crystal; method; remark; formation energy (against CH4(g), H2O(g) and H2(g)) [eV]
CH3C(O)CHC(CH2)O adsorbate on Ni2Al3(10-11), Al-terminated; RPBE//rev-vdW-DF2; the same calculation in rev-vdW-DF2 missed its lab check; 4.22